Computed values

Formula & System & Functional & Remark & Calculated bandgap [eV] \\
\hline
2D Pb$_2$SSe (SnS prototype), top Pb+S, bottom Pb+Se & relaxed from a polar initial structure & LDA & not checked against measurements; it has no polar well & 1.2 \\